Simulation summary

| Crystal | Symmetry | Theory | D(E) averaged from about 0.2 eV below to about 0.2 eV above EF [states/eV per atom] |
|---|---|---|---|
| rhombohedral CuBiH4 | R-3m | PBE | 0.261 |